DFT results

Task: estimate the HSE06 (relaxed in HSE06) result for the fluorine-on-oxygen substitutional defect in amorphous indium-gallium-zinc oxide (In:Ga:Zn molar ratio of 1:3:6) (parent site O, CN = 4: Ga 1.84 Å, Zn 1.99 Å, Zn 2.01 Å, Zn 2.07 Å, Fermi level: CBM, references: ½F₂, ½O₂) (remark: a learned potential made the glass; not checked against measurements; one site in one model).
Answer: formation energy (charge +1) -0.56 eV and formation energy (charge -1) 0.46 eV

Task: estimate the HSE06 ΔSCF on r2SCAN+rVV10 geometries result for a surface Hf atom (bonded to 6 O, and to O of the adsorbate; 1.2 Å below the adsorbate-free surface's top heavy atom) beside intact adsorbed acetic acid on clean m-HfO₂(001) (surface coverage 0.95 nm⁻²) (remark: its lab check passed, but had no case like this; the surface is metastable, as it has a lower form; at best metastable, as a reacted form is lower; a bond of the surface opens; less sure for a transition metal in a compound).
Answer: core-level Hf 4f7/2 binding-energy shift (relative to the substrate's own line) 0.11 eV

Task: estimate the HSE06 on r2SCAN geometries result for an In atom (neighbours O at 2.05, 2.05, 2.09, 2.13 and 2.46 Å; nearest metal In at 3.28 Å; 4.41 Å from the defect) at interstitial H (charge 0; as H on metal; nearest metals Zn at 1.8 Å, In at 2.2 Å, In at 3.0 Å, Zn at 3.1 Å and Zn at 3.3 Å) in InGaZnO₄ (amorphous, low density, 5.53 g/cm³) (remark: a learned potential made the glass; the structure isn't a minimum in HSE06; this method's Ga and In couplings were 30 to 70% too small in two measured radicals; the isotropic part lacks core polarization; this form is never the stable one in HSE06).
Answer: isotropic ¹¹⁵In hyperfine coupling -78.2 MHz, principal ¹¹⁵In hyperfine value (smallest in size) -73.3 MHz, principal ¹¹⁵In hyperfine value (middle in size) -80.1 MHz and principal ¹¹⁵In hyperfine value (largest in size) -81.4 MHz

Q: What does PBE0-D3(BJ) give for the gas-phase reaction AlH(CH3)Cl → Al(CH3) + HCl (remark: the same calculation in ωB97M-V missed its lab check)?
A: The reaction enthalpy at 298 K is 273.0 kJ/mol and the reaction entropy at 298 K and 1 bar is 115 J/(mol K).

Task: estimate the ωB97X-D3(BJ) result for gaseous HfEtCl3⁻ (doublet, anion of: trichloro(ethyl)hafnium).
Answer: zero-point energy 1.807 eV

Task: estimate the r²SCAN result for ZrO₂ in the polar orthorhombic Pca2_1 structure with V replacing 12.5% of the cations and 3.12% of the cation sites left empty for charge compensation (zero pressure, single Zr₂₇V₄O₆₄ SQS realization, uniform (no nucleation or domain walls) switching via Pbcm with through-plane O displacement past the cations) (remark: not checked against measurements).
Answer: switching barrier 152.3 meV per formula unit, energy of the reversed state relative to the start, with the dopants left in place 8.5 meV per formula unit and spontaneous polarization (half the charge switched along c) 81.6 μC/cm²

Task: estimate the transition-state theory with Eckart tunneling on ωB97M-V//ωB97X-D3(BJ) result for the gas-phase reaction SiCl3(CH2CH2CH3) + SiF(OSiH3)3 → SiFCl2(CH2CH2CH3) + SiCl(OSiH3)3 (second reactant: a molecular model of a fluoride; surface modeled: silica) (remark: not checked against measurements).
Answer: log10 of the reaction probability per collision (100 °C, high-pressure limit) -29.6, log10 of the reaction probability per collision (200 °C, high-pressure limit) -24.9, log10 of the reaction probability per collision (300 °C, high-pressure limit) -21.8 and log10 of the reaction probability per collision (400 °C, high-pressure limit) -19.6

Task: estimate the r2SCAN+rVV10 result for the reaction [C2H5O]* + Mo(PhEt)2 → [C2H5O]Mo(PhEt)* + PhEt (Mo(PhEt)2 = bis(ethylbenzene)molybdenum) at a full inhibitor layer of ethanol (bound by EtOH → C2H5O* + ½ H2; 6.7 per nm²) on clean TiN(100) (surface cell area 1.78 nm²) (remark: not checked against measurements; a spectator ligand has slipped on or left its metal; other bonds change too).
Answer: reaction energy (from the separated reactants to the adsorbed products) 0.84 eV and reaction energy (from the separated reactants to the separated products) 1.32 eV

Q: What does ωB97M-V/SMD//B3LYP-D4 give for the reaction of the OH⁻ ion with Si(GeH₃)(OH)₂-H (a cluster model of SiGe) in water that breaks the Si-H bond (extra explicit waters: 3, etchant: 1 M, mechanism: associative, path: alternative to the lowest found) (remark: this method missed its lab check)?
A: The Gibbs energy barrier at 25 °C (largest rise from the reactants or any minimum reached first) is 48.3 kJ/mol.

Task: estimate the CCSD(T)//PBE0-D3(BJ) result for the gas-phase reaction ZnCl2 → ZnCl + Cl.
Answer: reaction enthalpy at 298 K 431.9 kJ/mol

Task: estimate the optB88-vdW//rev-vdW-DF2 result for cyclo[CH(SiI₃)CHCHCHCH]* → cyclo[CH(SiI₂)CHCHCHCH]* + I* on Si-terminated C54-TiSi₂(111) (remark: not checked against measurements).
Answer: reaction energy (each species adsorbed separately) -0.92 eV

Q: What does PBE0-D4//rev-vdW-DF2 give for solid Zn(ptac)2(CH4O)2 (CH4O has SMILES CO) (molecular crystal, space group P-1, 1 formula unit per primitive cell) (remark: the same calculation in rev-vdW-DF2 missed its lab check on differences between like compounds)?
A: The static sublimation energy (no vibrations) is 164.5 kJ/mol, the sublimation enthalpy at 298 K (estimated as the static energy minus 2RT) is 159.5 kJ/mol and the D4 dispersion part of the static sublimation energy is 141.6 kJ/mol.